First-principles data

r2SCAN meta-GGA predicts that Y diffusion by exchange with a vacancy in Al$_{3}$Ru$_{2}$ (I4/mmm) (substitutional on the Ru site, paired with V_Ru) (remark: not checked against measurements) has a solute-vacancy binding energy (positive if they attract) of 1.14 eV.

r2SCAN meta-GGA predicts that Sn_i in amorphous Ta$_{2}$O$_{5}$ (midgap Fermi level) (remark: not checked against measurements; a learned potential made the glass) has a most stable charge state of 2 e.